Relaxed structures from a DFT study of an O vacancy near the interface of amorphous La2O3 on amorphous SiO2

They can include metastable forms and reference structures, such as a clean host or a free molecule. Learned potentials proposed many of the starting structures, and made any amorphous part.

A reaction's end (FHLa36O123Si35), relaxed in r2SCAN:
196
Lattice="11 0 0 0 11 0 0 0 26.0342" pbc="T T T"
Si 1.341 3.931 0.062
La 4.887 10.439 0.073
O 5.709 8.076 0.256
O 0.908 8.225 0.334
La 1.322 0.899 0.466
O 7.397 10.818 0.591
O 9.967 0.406 0.821
La 8.692 2.993 0.768
O 2.702 3.386 0.837
O 0.09 3.296 0.873
La 10.286 6.476 0.904
O 3.002 10.477 1.091
La 2.775 7.034 1.377
O 6.083 3.263 1.534
O 8.756 4.984 2.174
O 5.368 10.543 2.444
La 7.234 8.975 2.473
O 0.867 6.107 2.587
O 9.507 8.29 2.567
O 8.591 2.04 2.838
La 6.448 5.31 2.805
O 1.281 0.944 2.933
O 4.088 5.734 2.91
La 10.044 0.038 3.284
La 2.719 3.818 3.327
La 6.342 1.525 3.43
O 2.696 8.292 3.388
La 3.117 10.617 3.485
O 6.39 7.476 4.033
O 4.052 2.182 4.082
La 9.632 3.906 4.204
La 0.193 7.573 4.225
O 7.906 10.264 4.357
O 6.959 4.029 4.556
O 0.991 3.649 4.87
O 0.328 9.851 4.915
O 10.097 1.654 5.034
La 4.008 7.146 4.954
O 3.587 4.91 5.589
O 10 5.784 5.625
O 6.298 1.4 5.767
La 1.224 1.487 5.78
O 3.008 10.675 5.978
O 1.811 7.341 6.092
La 7.421 8.519 6.078
La 5.332 3.468 6.204
La 8.452 0.99 6.471
La 1.446 5.1 6.765
O 5.263 8.166 6.85
La 1.315 9.42 7.074
O 8.733 3.08 7.586
O 7.383 10.28 7.645
O 10.6 0.176 7.733
O 1.512 2.758 7.717
La 4.867 10.546 7.681
La 8.81 5.588 7.779
O 8.891 7.912 7.795
O 6.276 4.938 8.057
O 5.025 2.004 8.306
O 10.922 5.203 8.604
O 2.807 9.941 8.664
O 2.915 5.375 8.841
La 4.848 6.778 9.036
La 10.573 2.761 9.18
La 9.316 9.799 9.17
La 7.02 2.948 9.285
La 3.17 2.921 9.391
O 5.196 9.107 9.79
O 8.865 1.331 10.049
O 8.575 4.521 10.14
La 1.186 6.052 10.44
O 0.161 8.555 10.506
O 1.149 3.645 10.735
O 2.636 1.203 10.933
La 2.854 9.791 10.886
O 6.151 6.55 11.111
O 3.213 7.259 11.109
O 8.518 9.789 11.422
O 4.185 3.799 11.526
O 6.539 2.404 11.598
La 6.382 8.832 11.681
La 8.051 5.33 12.142
La 8.518 1.108 12.249
Si 5.391 3.17 12.432
O 4.846 10.529 12.407
La 1.994 2.567 12.588
O 10.677 6.229 12.64
La 10.311 8.725 12.653
La 4.267 6.09 12.781
O 0.024 1.393 13
O 1.587 9.665 13.081
O 8.891 3.335 13.216
O 6.004 4.432 13.229
O 1.979 5.047 13.172
O 4.611 2.072 13.396
O 8.21 7.583 13.379
Si 4.759 0.463 13.696
Si 0.605 5.601 13.816
O 5.702 7.686 13.888
O 9.52 10.641 14.041
Si 10.622 0.739 14.443
O 3.373 0.176 14.494
Si 2.088 10.171 14.516
O 6.147 0.308 14.568
Si 7.147 7.719 14.608
Si 9.5 3.461 14.696
O 10.81 4.448 14.657
O 0.997 6.807 14.891
O 0.907 0.072 15.217
O 9.979 2.013 15.283
O 3.59 6.34 15.431
O 2.557 8.867 15.377
O 7.344 9.111 15.432
O 8.32 4.08 15.639
O 7.442 6.558 15.71
Si 2.27 7.329 15.739
Si 6.728 10.519 15.878
O 5.716 4.741 16.323
Si 7.333 5.113 16.405
O 7.861 0.393 16.637
Si 4.283 5.417 16.644
O 5.475 10.33 16.887
O 3.1 4.353 16.98
O 2.089 7.281 17.349
O 0.757 3.183 17.75
O 4.501 6.434 17.887
Si 8.289 1.162 17.985
O 7.882 5.148 17.953
O 9.898 1.346 18.142
O 7.614 2.632 18.087
Si 2.259 3.631 18.168
Si 3.334 7.455 18.392
O 3.872 8.956 18.421
Si 5.132 9.947 18.412
O 3.166 2.347 18.531
Si 10.561 2.711 18.774
Si 8.408 3.867 18.834
O 6.44 9.226 19.086
O 4.692 0.278 19.226
O 7.755 0.419 19.308
O 1.988 4.618 19.428
Si 3.598 1.347 19.72
O 2.882 7.029 19.855
Si 7.542 9.996 20.006
O 0.268 2.356 20.222
O 9.004 9.332 20.221
O 2.271 0.596 20.257
O 7.891 3.99 20.378
Si 2.502 5.635 20.566
O 4.255 2.268 20.884
F 9.322 6.531 20.961
Si 0.979 1.153 21.08
O 3.825 4.942 21.176
O 0.387 8.437 21.179
O 10.872 10.998 21.219
Si 10.206 9.53 21.314
O 6.788 10.23 21.414
H 8.947 5.984 21.628
O 1.429 6.056 21.713
Si 4.384 3.578 21.812
Si 7.516 3.758 21.921
O 5.925 3.825 22.179
Si 1.301 7.61 22.228
O 2.843 8.17 22.25
O 1.592 1.67 22.495
O 8.052 2.33 22.483
O 8.162 4.989 22.773
O 9.505 9.423 22.756
Si 6.272 10.136 22.908
O 4.722 9.741 23.13
O 3.577 3.328 23.199
Si 3.842 8.412 23.471
O 6.357 0.586 23.624
O 0.776 7.84 23.74
O 7.132 9.054 23.742
Si 2.453 2.239 23.754
O 4.876 7.225 23.809
Si 7.561 1.664 23.891
Si 8.711 8.709 23.934
O 8.916 7.125 23.99
Si 8.267 5.658 24.268
O 8.79 0.861 24.593
O 1.375 3.063 24.661
O 0.938 10.384 24.749
O 3.327 1.345 24.781
O 3.01 8.692 24.848
O 6.998 2.769 24.889
O 6.799 5.9 24.942
Si 1.3 8.865 24.953
O 9.188 4.9 25.299
Si 5.488 6.821 25.285
O 9.156 9.295 25.374
La 4.848 3.497 25.713
O 1.333 5.509 25.932
Si 8.83 10.822 25.89
O 4.491 5.776 25.998

A reaction's end (FHLa36O123Si35), relaxed in HSE06:
196
Lattice="11 0 0 0 11 0 0 0 26.0342" pbc="T T T"
Si 1.34 3.925 0.061
La 4.899 10.424 0.119
O 5.68 8.087 0.255
O 0.949 8.206 0.334
La 1.327 0.911 0.471
O 7.407 10.789 0.63
La 8.697 3.021 0.783
O 0.083 3.263 0.832
O 9.98 0.375 0.859
O 2.689 3.385 0.857
La 10.296 6.488 0.915
O 3.013 10.528 1.113
La 2.782 7.001 1.389
O 6.085 3.285 1.554
O 8.779 4.961 2.2
O 9.484 8.217 2.545
La 7.247 8.985 2.522
O 5.371 10.56 2.473
O 0.883 6.137 2.592
O 8.594 2.052 2.849
La 6.465 5.32 2.816
O 4.097 5.703 2.921
O 1.292 0.964 2.953
La 10.067 0.064 3.303
La 2.727 3.814 3.35
La 6.341 1.541 3.417
O 2.773 8.287 3.371
La 3.096 10.597 3.485
O 6.371 7.478 4.046
O 4.095 2.235 4.111
La 9.594 3.889 4.234
La 0.154 7.552 4.219
O 7.946 10.219 4.381
O 6.972 4.095 4.574
O 0.39 9.818 4.827
O 0.981 3.654 4.877
La 3.993 7.111 4.947
O 10.099 1.64 5.057
O 3.561 4.894 5.603
O 9.988 5.778 5.638
O 6.378 1.457 5.723
La 1.225 1.52 5.782
O 2.997 10.735 5.994
O 1.78 7.322 6.059
La 7.342 8.523 6.105
La 5.334 3.463 6.178
La 8.464 0.959 6.502
La 1.42 5.109 6.765
O 5.192 8.168 6.862
La 1.335 9.421 7.015
O 8.716 3.064 7.588
O 7.317 10.281 7.644
O 1.44 2.753 7.74
La 4.824 10.533 7.719
O 10.55 10.959 7.664
La 8.78 5.567 7.761
O 8.73 7.855 7.826
O 6.263 4.92 8.067
O 4.989 2.011 8.274
O 10.899 5.232 8.608
O 2.782 9.891 8.674
O 2.901 5.393 8.832
La 4.829 6.772 9.048
La 10.532 2.861 9.235
La 9.278 9.721 9.158
La 6.997 2.931 9.252
La 3.141 2.937 9.365
O 5.163 9.119 9.82
O 8.882 1.331 10.018
O 8.573 4.478 10.134
La 1.176 6.088 10.433
O 0.045 8.463 10.49
O 1.156 3.674 10.734
O 2.652 1.211 10.899
La 2.901 9.81 10.885
O 6.14 6.548 11.102
O 3.206 7.248 11.118
O 8.479 9.785 11.412
O 4.179 3.783 11.501
O 6.527 2.376 11.56
La 6.378 8.815 11.692
La 8.028 5.314 12.118
La 8.53 1.114 12.197
Si 5.386 3.146 12.396
O 4.859 10.509 12.427
La 2.007 2.571 12.559
O 10.713 6.234 12.638
La 10.28 8.709 12.632
La 4.264 6.067 12.772
O 0.037 1.431 12.982
O 1.56 9.663 13.041
O 8.867 3.339 13.2
O 6.003 4.412 13.178
O 1.993 5.022 13.205
O 4.609 2.06 13.372
O 8.211 7.549 13.373
Si 4.745 0.457 13.701
Si 0.614 5.59 13.823
O 5.713 7.642 13.876
O 9.52 10.664 13.968
Si 10.614 0.754 14.402
O 3.335 0.18 14.455
Si 2.057 10.164 14.478
O 6.101 0.313 14.61
O 10.788 4.447 14.64
Si 7.152 7.699 14.603
Si 9.482 3.462 14.677
O 0.997 6.782 14.912
O 0.879 0.059 15.182
O 9.961 2.012 15.253
O 2.535 8.863 15.334
O 3.592 6.349 15.436
O 7.337 9.116 15.386
O 8.31 4.087 15.627
O 7.454 6.568 15.732
Si 2.269 7.332 15.737
Si 6.725 10.508 15.884
O 5.72 4.764 16.332
Si 7.341 5.117 16.415
O 7.87 0.382 16.623
Si 4.287 5.437 16.654
O 5.506 10.287 16.92
O 3.11 4.376 17.006
O 2.1 7.317 17.347
O 0.765 3.205 17.765
O 4.507 6.464 17.884
Si 8.311 1.151 17.966
O 7.895 5.126 17.959
O 9.918 1.348 18.119
O 7.631 2.615 18.087
Si 2.269 3.639 18.181
Si 3.336 7.473 18.398
Si 5.145 9.944 18.447
O 3.171 2.346 18.516
O 3.874 8.971 18.458
Si 10.57 2.707 18.774
Si 8.418 3.847 18.841
O 6.435 9.22 19.146
O 4.71 0.294 19.226
O 7.791 0.392 19.279
O 2.009 4.603 19.458
Si 3.617 1.364 19.712
O 2.877 7.025 19.849
Si 7.56 10.001 20.024
O 0.271 2.346 20.22
O 9.013 9.325 20.247
O 2.296 0.617 20.264
O 7.912 3.954 20.388
Si 2.518 5.639 20.578
O 4.274 2.3 20.86
F 9.368 6.436 20.871
Si 0.999 1.159 21.082
O 3.847 4.963 21.189
O 0.387 8.427 21.192
O 10.907 10.991 21.211
Si 10.225 9.536 21.323
O 6.829 10.298 21.429
H 8.989 5.951 21.575
O 1.457 6.066 21.731
Si 4.406 3.592 21.808
Si 7.535 3.759 21.936
O 5.944 3.833 22.174
Si 1.323 7.62 22.235
O 2.855 8.199 22.241
O 1.604 1.676 22.5
O 8.059 2.344 22.533
O 8.18 4.999 22.773
O 9.532 9.456 22.769
Si 6.295 10.156 22.911
O 4.746 9.755 23.101
O 3.604 3.321 23.19
Si 3.854 8.444 23.459
O 6.375 0.584 23.665
O 0.81 7.856 23.746
O 7.151 9.056 23.719
Si 2.471 2.251 23.752
O 4.865 7.245 23.806
Si 7.56 1.678 23.936
Si 8.728 8.727 23.928
O 8.943 7.144 23.96
Si 8.275 5.692 24.259
O 1.401 3.09 24.648
O 8.787 0.893 24.658
O 3.33 1.367 24.794
O 3.032 8.74 24.836
O 0.942 10.387 24.788
O 6.979 2.774 24.928
O 6.811 5.958 24.918
Si 1.326 8.874 24.964
O 9.167 4.942 25.319
Si 5.483 6.839 25.274
O 9.154 9.306 25.372
La 4.835 3.496 25.747
Si 8.835 10.818 25.925
O 1.326 5.501 25.961
O 4.506 5.774 25.983

A reaction's end (FHLa36O123Si35), relaxed in HSE06:
196
Lattice="11 0 0 0 11 0 0 0 26.0342" pbc="T T T"
O 4.567 5.749 -0.001
Si 1.324 3.81 0.114
La 4.907 10.411 0.086
O 1.003 8.108 0.254
O 5.679 8.09 0.257
La 1.32 0.779 0.466
O 7.413 10.719 0.576
O 9.962 0.353 0.825
La 8.7 2.969 0.786
O 2.704 3.279 0.86
La 10.329 6.42 0.884
O 0.085 3.221 0.964
O 3.01 10.394 1.093
La 2.809 6.998 1.392
O 6.072 3.284 1.575
O 8.786 4.942 2.187
O 5.377 10.589 2.443
O 9.489 8.215 2.53
La 7.253 8.982 2.505
O 0.904 6.128 2.568
La 6.471 5.319 2.796
O 1.29 0.872 2.926
O 8.582 2.024 2.857
O 4.101 5.696 2.937
La 10.055 0.05 3.305
La 2.728 3.816 3.337
La 6.327 1.55 3.433
O 2.769 8.272 3.379
La 3.117 10.576 3.473
O 6.364 7.492 4.046
O 4.067 2.232 4.132
La 9.608 3.883 4.211
La 0.149 7.546 4.2
O 7.924 10.231 4.372
O 6.964 4.089 4.563
O 0.985 3.654 4.864
O 0.335 9.79 4.854
La 3.991 7.11 4.959
O 10.112 1.64 5.054
O 3.549 4.903 5.619
O 9.998 5.77 5.627
O 6.354 1.459 5.749
La 1.238 1.535 5.789
O 2.975 10.738 5.981
O 1.772 7.335 6.061
La 7.319 8.566 6.101
La 5.326 3.484 6.178
La 8.463 0.988 6.502
La 1.403 5.13 6.759
O 5.171 8.202 6.881
La 1.311 9.429 7.016
O 8.703 3.097 7.584
O 1.428 2.785 7.746
La 8.768 5.6 7.739
O 7.303 10.32 7.652
La 4.803 10.585 7.714
O 10.524 10.977 7.676
O 8.716 7.886 7.809
O 6.246 4.963 8.071
O 4.958 2.057 8.279
O 10.88 5.276 8.605
O 2.751 9.959 8.681
O 2.879 5.458 8.849
La 4.808 6.838 9.057
La 10.518 2.909 9.237
La 6.98 2.979 9.247
La 9.247 9.754 9.164
La 3.124 3.002 9.376
O 5.131 9.21 9.84
O 8.866 1.398 10.028
O 8.551 4.524 10.14
La 1.141 6.149 10.441
O 10.979 8.495 10.509
O 1.127 3.741 10.742
O 2.626 1.288 10.921
La 2.895 9.902 10.891
O 6.119 6.648 11.113
O 3.177 7.319 11.132
O 8.452 9.87 11.431
O 6.472 2.422 11.545
O 4.128 3.858 11.519
La 6.35 8.909 11.716
La 8.018 5.412 12.106
La 8.5 1.211 12.203
Si 5.357 3.223 12.387
O 4.858 10.607 12.479
La 1.978 2.66 12.576
O 10.621 6.305 12.648
La 10.236 8.797 12.652
La 4.236 6.15 12.775
O 10.982 1.567 13.019
O 1.512 9.776 13.03
O 5.999 4.504 13.118
O 1.908 5.122 13.217
O 8.772 3.438 13.276
O 4.59 2.161 13.401
O 8.16 7.662 13.411
Si 4.713 0.559 13.748
Si 0.53 5.686 13.84
O 5.659 7.757 13.915
O 9.463 10.789 13.986
Si 10.561 0.871 14.43
O 3.277 0.287 14.461
Si 2.004 10.267 14.473
Si 7.101 7.823 14.638
O 6.025 0.429 14.717
Si 9.408 3.57 14.741
O 10.71 4.561 14.691
O 0.883 6.908 14.92
O 0.823 0.148 15.187
O 9.919 2.123 15.308
O 2.478 8.953 15.316
O 3.423 6.37 15.377
O 7.32 9.243 15.423
O 8.261 4.198 15.734
Si 2.18 7.431 15.728
O 7.376 6.675 15.766
O 5.578 4.819 15.953
Si 6.692 10.62 15.963
Si 7.135 5.19 16.332
Si 4.194 5.421 16.5
O 7.786 0.558 16.72
O 3.195 4.217 16.91
O 5.49 10.296 17
O 2.106 7.428 17.346
O 1.462 2.365 17.733
O 4.474 6.403 17.75
O 10.089 1.141 18.015
Si 8.47 1.203 18.04
O 7.186 5.125 17.961
Si 2.643 3.371 18.172
O 8.047 2.741 18.311
H 10.475 3.601 18.425
Si 3.368 7.415 18.379
Si 5.274 9.859 18.53
Si 0.077 2.3 18.591
O 4.023 8.855 18.612
O 3.833 2.453 18.762
Si 7.908 4.169 19.038
O 6.645 9.171 19.092
O 7.969 0.403 19.34
O 2.032 4.381 19.306
O 4.96 0.166 19.429
F 9.244 4.921 19.41
O 2.88 6.814 19.767
Si 3.949 1.312 19.909
Si 7.726 9.97 20.006
O 0.399 2.052 20.176
O 9.156 9.237 20.197
O 2.544 0.602 20.259
O 7.209 3.965 20.483
Si 2.523 5.41 20.463
Si 1.187 0.961 21.081
O 3.853 4.722 21.067
O 4.493 2.1 21.219
O 0.379 8.105 21.153
O 0.219 10.691 21.181
Si 10.356 9.345 21.299
O 6.995 10.222 21.415
O 1.498 5.824 21.659
Si 4.356 3.515 21.991
Si 7.299 3.791 22.09
Si 1.388 7.376 22.191
O 2.921 7.952 22.175
O 1.647 1.51 22.529
O 7.881 2.337 22.536
O 5.773 3.896 22.644
O 9.626 9.334 22.728
O 8.109 4.97 22.816
O 4.816 9.577 22.909
Si 6.361 10.028 22.853
O 3.369 3.372 23.261
Si 3.92 8.304 23.376
O 6.363 0.435 23.656
O 0.894 7.702 23.692
O 7.223 8.935 23.668
Si 2.414 2.148 23.81
O 4.935 7.137 23.814
Si 7.507 1.577 23.933
Si 8.805 8.644 23.906
O 9.056 7.07 23.999
Si 8.325 5.644 24.276
O 8.789 0.81 24.579
O 1.286 2.862 24.75
O 3.089 8.689 24.725
O 0.971 10.28 24.728
O 3.369 1.302 24.795
Si 1.386 8.771 24.881
O 6.936 2.596 25.01
O 6.912 5.976 25.033
O 9.213 4.837 25.302
Si 5.538 6.809 25.308
O 9.203 9.263 25.338
La 4.838 3.469 25.747
O 1.35 5.379 25.95
Si 8.84 10.768 25.876

A reaction's end (FHLa36O123Si35), relaxed in r2SCAN:
196
Lattice="11 0 0 0 11 0 0 0 26.0342" pbc="T T T"
Si 1.344 3.933 0.058
La 4.886 10.447 0.086
O 5.702 8.096 0.263
O 0.918 8.227 0.345
La 1.32 0.902 0.469
O 7.393 10.832 0.612
O 9.969 0.407 0.821
La 8.696 3.01 0.758
O 2.704 3.382 0.831
O 0.094 3.305 0.876
La 10.288 6.478 0.903
O 2.995 10.479 1.094
La 2.784 7.026 1.383
O 6.077 3.263 1.532
O 8.756 4.989 2.172
O 5.361 10.542 2.45
La 7.234 8.973 2.474
O 0.872 6.103 2.586
O 9.508 8.293 2.57
O 8.595 2.049 2.828
La 6.444 5.308 2.796
O 1.283 0.956 2.931
O 4.085 5.726 2.915
La 10.044 0.041 3.282
La 2.713 3.807 3.325
La 6.346 1.525 3.422
O 2.702 8.287 3.389
La 3.11 10.617 3.491
O 6.388 7.473 4.031
O 4.056 2.181 4.079
La 9.628 3.906 4.2
La 0.196 7.573 4.22
O 7.909 10.264 4.356
O 6.957 4.031 4.551
O 0.987 3.645 4.871
O 0.344 9.855 4.901
O 10.091 1.651 5.032
La 4.009 7.138 4.956
O 3.582 4.903 5.591
O 10 5.783 5.624
O 6.302 1.401 5.76
La 1.216 1.484 5.786
O 3.007 10.681 5.985
O 1.81 7.338 6.088
La 7.42 8.518 6.075
La 5.331 3.464 6.197
La 8.449 0.988 6.472
La 1.441 5.099 6.762
O 5.264 8.162 6.85
La 1.315 9.415 7.07
O 8.732 3.081 7.584
O 7.38 10.277 7.644
O 10.601 0.164 7.725
O 1.506 2.757 7.721
La 4.866 10.541 7.684
La 8.809 5.587 7.775
O 8.891 7.91 7.791
O 6.275 4.936 8.057
O 5.023 2.001 8.302
O 10.92 5.205 8.604
O 2.811 9.91 8.663
O 2.914 5.376 8.84
La 4.848 6.778 9.034
La 10.569 2.768 9.185
La 9.315 9.795 9.167
La 7.017 2.946 9.281
La 3.17 2.924 9.386
O 5.202 9.106 9.793
O 8.865 1.324 10.042
O 8.579 4.512 10.139
La 1.187 6.055 10.437
O 0.16 8.549 10.506
O 1.151 3.646 10.734
O 2.638 1.2 10.924
La 2.857 9.787 10.886
O 6.154 6.545 11.109
O 3.216 7.257 11.111
O 8.518 9.782 11.421
O 4.186 3.793 11.525
O 6.539 2.395 11.594
La 6.384 8.825 11.686
La 8.053 5.324 12.139
La 8.519 1.103 12.243
Si 5.393 3.162 12.429
O 4.846 10.521 12.411
La 1.996 2.562 12.583
O 10.68 6.224 12.635
La 10.311 8.72 12.652
La 4.269 6.082 12.779
O 0.026 1.386 12.994
O 1.588 9.662 13.079
O 8.893 3.329 13.211
O 6.008 4.424 13.225
O 1.981 5.04 13.177
O 4.614 2.066 13.395
O 8.213 7.575 13.383
Si 4.76 0.457 13.697
Si 0.605 5.596 13.813
O 5.705 7.67 13.891
O 9.52 10.637 14.037
Si 10.622 0.735 14.438
O 3.373 0.174 14.495
Si 2.088 10.168 14.514
O 6.146 0.3 14.572
Si 7.151 7.707 14.612
Si 9.498 3.456 14.693
O 10.806 4.447 14.655
O 0.995 6.806 14.886
O 0.906 0.068 15.214
O 9.983 2.01 15.277
O 3.589 6.34 15.429
O 2.558 8.865 15.374
O 7.34 9.101 15.434
O 8.316 4.071 15.635
O 7.448 6.55 15.718
Si 2.267 7.327 15.733
Si 6.737 10.515 15.878
O 5.716 4.741 16.324
Si 7.337 5.103 16.411
O 7.884 0.383 16.62
Si 4.285 5.42 16.642
O 5.494 10.338 16.903
O 3.101 4.358 16.983
O 2.086 7.284 17.345
O 0.739 3.236 17.768
O 4.5 6.444 17.883
Si 8.312 1.15 17.97
O 7.881 5.126 17.957
O 9.92 1.345 18.125
O 7.614 2.607 18.084
Si 2.261 3.623 18.16
Si 3.334 7.467 18.38
O 3.863 8.97 18.413
Si 5.131 9.955 18.422
O 3.134 2.304 18.475
Si 10.544 2.723 18.778
Si 8.397 3.846 18.849
O 6.42 9.216 19.115
O 4.698 0.287 19.239
O 7.803 0.376 19.286
O 2.067 4.583 19.458
Si 3.591 1.359 19.7
O 2.879 7.041 19.847
Si 7.535 9.985 20.018
O 0.267 2.356 20.221
F 10.133 5.679 20.222
O 2.279 0.6 20.265
O 8.973 9.272 20.272
O 7.836 3.959 20.372
Si 2.542 5.644 20.562
O 4.223 2.341 20.828
H 10.854 5.737 20.822
Si 0.976 1.151 21.072
O 0.331 8.391 21.212
O 10.881 10.977 21.18
O 3.844 5.01 21.254
Si 10.188 9.534 21.337
O 6.79 10.276 21.418
O 1.375 6.053 21.657
Si 4.384 3.598 21.82
Si 7.519 3.767 21.933
O 5.919 3.805 22.204
Si 1.296 7.608 22.248
O 2.846 8.12 22.253
O 1.569 1.654 22.5
O 8.041 2.32 22.484
O 8.147 4.965 22.801
O 9.517 9.472 22.793
Si 6.266 10.144 22.908
O 4.716 9.728 23.099
O 3.558 3.313 23.188
Si 3.85 8.401 23.472
O 6.34 0.583 23.646
O 7.129 9.054 23.728
Si 2.439 2.228 23.752
O 4.883 7.22 23.822
O 0.786 7.822 23.759
Si 7.553 1.665 23.893
Si 8.708 8.718 23.943
O 8.943 7.141 23.954
Si 8.291 5.672 24.247
O 8.778 0.855 24.597
O 1.367 3.061 24.658
O 0.933 10.378 24.745
O 3.313 1.335 24.777
O 3.014 8.698 24.841
O 6.997 2.765 24.9
O 6.842 5.948 24.965
Si 1.308 8.866 24.965
O 9.21 4.928 25.298
Si 5.51 6.831 25.297
O 9.129 9.291 25.395
La 4.851 3.495 25.707
O 1.347 5.511 25.925
Si 8.82 10.827 25.901
O 4.524 5.776 26.013

A reaction's end (FHLa36O123Si35), relaxed in r2SCAN:
196
Lattice="11 0 0 0 11 0 0 0 26.0342" pbc="T T T"
Si 1.352 3.947 0.037
La 4.88 10.461 0.073
O 5.697 8.106 0.256
O 0.911 8.245 0.356
La 1.32 0.918 0.458
O 7.386 10.864 0.603
O 9.963 0.437 0.817
La 8.696 3.019 0.754
O 0.097 3.308 0.839
O 2.707 3.399 0.823
La 10.291 6.487 0.896
O 2.997 10.497 1.092
La 2.784 7.043 1.373
O 6.084 3.28 1.524
O 8.765 4.996 2.175
O 5.362 10.553 2.447
La 7.234 8.99 2.465
O 0.878 6.11 2.583
O 9.506 8.302 2.566
O 8.593 2.061 2.831
La 6.451 5.325 2.791
O 1.282 0.968 2.927
O 4.091 5.74 2.908
La 10.047 0.052 3.274
La 2.714 3.828 3.314
La 6.343 1.54 3.41
O 2.703 8.301 3.384
La 3.113 10.626 3.481
O 6.39 7.49 4.022
O 4.052 2.198 4.08
La 9.624 3.915 4.202
La 0.196 7.582 4.211
O 7.913 10.271 4.354
O 6.954 4.051 4.549
O 0.989 3.66 4.862
La 4.01 7.15 4.948
O 0.346 9.865 4.894
O 10.1 1.658 5.028
O 3.583 4.918 5.586
O 9.998 5.794 5.624
O 6.31 1.417 5.746
La 1.23 1.497 5.763
O 3.013 10.687 5.984
O 1.809 7.346 6.081
La 7.426 8.518 6.066
La 5.328 3.469 6.188
La 8.452 0.987 6.457
La 1.443 5.108 6.755
O 5.271 8.162 6.845
La 1.315 9.425 7.062
O 8.737 3.08 7.578
O 7.382 10.28 7.635
O 10.601 0.17 7.73
O 1.516 2.76 7.708
La 4.868 10.536 7.682
La 8.81 5.587 7.773
O 8.888 7.91 7.794
O 6.274 4.933 8.058
O 5.026 1.997 8.296
O 10.922 5.201 8.599
O 2.819 9.885 8.658
O 2.916 5.375 8.838
La 4.851 6.775 9.029
La 10.576 2.756 9.167
La 9.311 9.797 9.162
La 7.021 2.941 9.271
La 3.175 2.925 9.378
O 5.211 9.096 9.79
O 8.87 1.321 10.04
O 8.578 4.513 10.133
La 1.186 6.047 10.432
O 0.166 8.549 10.507
O 1.153 3.638 10.726
O 2.639 1.191 10.909
La 2.849 9.775 10.881
O 6.151 6.537 11.113
O 3.215 7.25 11.116
O 8.516 9.777 11.419
O 4.189 3.788 11.525
O 6.546 2.399 11.59
La 6.383 8.818 11.683
La 8.052 5.315 12.131
La 8.523 1.097 12.237
Si 5.397 3.158 12.428
O 4.837 10.509 12.405
La 2.001 2.55 12.572
O 10.688 6.218 12.635
La 10.315 8.714 12.647
La 4.267 6.075 12.781
O 0.03 1.38 12.996
O 1.586 9.655 13.078
O 8.897 3.324 13.208
O 6.007 4.417 13.233
O 1.981 5.021 13.185
O 4.62 2.054 13.389
O 8.219 7.562 13.381
Si 4.756 0.446 13.691
Si 0.608 5.588 13.817
O 5.711 7.661 13.899
O 9.519 10.631 14.035
Si 10.624 0.726 14.437
O 3.368 0.172 14.49
Si 2.087 10.16 14.513
O 6.141 0.279 14.565
Si 7.159 7.7 14.609
Si 9.501 3.446 14.689
O 10.795 4.452 14.665
O 1.005 6.798 14.887
O 0.904 0.055 15.216
O 9.983 2.001 15.277
O 3.598 6.332 15.439
O 2.566 8.858 15.371
O 7.359 9.091 15.434
O 8.306 4.043 15.634
O 7.462 6.541 15.72
Si 2.274 7.322 15.738
Si 6.722 10.492 15.874
O 5.72 4.736 16.349
Si 7.335 5.088 16.392
O 7.839 0.382 16.639
Si 4.282 5.415 16.659
O 5.466 10.279 16.874
O 3.102 4.351 16.994
O 2.089 7.279 17.347
O 0.764 3.163 17.742
O 7.931 5.134 17.941
O 4.497 6.432 17.903
Si 8.291 1.142 17.982
O 9.902 1.321 18.114
O 7.616 2.616 18.102
Si 2.261 3.616 18.173
Si 3.319 7.447 18.405
Si 5.133 9.926 18.409
O 3.169 2.328 18.516
H 9.182 6.343 18.474
O 3.865 8.946 18.452
Si 10.575 2.675 18.762
Si 8.44 3.83 18.843
F 9.978 6.504 18.937
O 6.446 9.209 19.08
O 4.718 0.275 19.203
O 7.788 0.392 19.313
O 1.984 4.584 19.446
Si 3.62 1.338 19.705
O 2.848 7.013 19.859
Si 7.533 9.98 20.017
O 0.279 2.306 20.205
O 2.305 0.573 20.254
O 8.975 9.281 20.266
O 7.939 4.027 20.374
Si 2.493 5.615 20.576
O 4.278 2.268 20.858
Si 1.005 1.118 21.07
O 3.833 4.939 21.166
O 0.306 8.34 21.226
O 10.918 10.939 21.191
Si 10.195 9.506 21.338
O 6.758 10.233 21.406
O 1.439 6.025 21.746
Si 4.41 3.576 21.79
Si 7.551 3.8 21.923
O 5.947 3.835 22.136
Si 1.289 7.576 22.263
O 2.817 8.178 22.259
O 1.604 1.649 22.486
O 8.065 2.35 22.469
O 8.156 5 22.801
O 9.499 9.475 22.786
Si 6.257 10.157 22.907
O 4.706 9.759 23.127
O 3.605 3.307 23.176
Si 3.83 8.428 23.472
O 6.352 0.613 23.605
Si 2.468 2.235 23.738
O 7.12 9.081 23.746
O 4.869 7.245 23.809
O 0.777 7.825 23.775
Si 7.561 1.69 23.873
O 8.928 7.162 23.99
Si 8.7 8.74 23.952
Si 8.279 5.69 24.256
O 8.78 0.88 24.588
O 1.398 3.083 24.633
O 0.927 10.388 24.75
O 3.328 1.342 24.777
O 6.997 2.791 24.876
O 3.007 8.708 24.855
O 6.817 5.949 24.952
Si 1.298 8.874 24.969
O 9.192 4.941 25.308
Si 5.494 6.848 25.283
O 9.13 9.322 25.398
La 4.854 3.517 25.699
O 1.345 5.526 25.919
Si 8.816 10.856 25.895
O 4.504 5.794 25.997
